DFT results

When cubic Co2O3 [Ia-3, No. 206] is calculated with PBEsol, the bulk elastic modulus is 260 GPa.
We ran HSE06 on tetragonal Sc2FeAl4Ga2 [I4/mmm, No. 139] and found that its bulk elastic modulus is 95 GPa.